DFT results

HSE06@PBE predicts that the (001) surface of rock-salt potassium fluoride (21.2 Å thick film) has an E_vac − E_VBM of 7.83 eV. In experiments on KF (Fm-3m), the ionisation energy is 10.44 eV (photoelectric threshold).
LDA predicts that InScGa2O6 (space group R3) (remark: doubtful: it includes the strain energy of another functional's geometry) has a formation energy from the elements of -2.47 eV atom⁻¹.